Calculated properties

| Crystal | Symmetry | Method | Computed band gap indirectness (E_dir − E_g) from the optimally tuned hybrid [eV] |
|---|---|---|---|
| Hg2SiO4 | Fddd, no. 70 | an optimally tuned hybrid (PBE-based, with a spin-orbit correction) | 0.00 |
| InGeS | R-3m, no. 166 | an optimally tuned hybrid (PBE-based, with a spin-orbit correction) | 0.00 |
| TlBH4 | P4/nmm, no. 129 | an optimally tuned hybrid (PBE-based, with a spin-orbit correction) | 1.50 |
| spinel CdRh2O4 | - | an optimally tuned hybrid (PBE-based, with a spin-orbit correction) | 0.00 |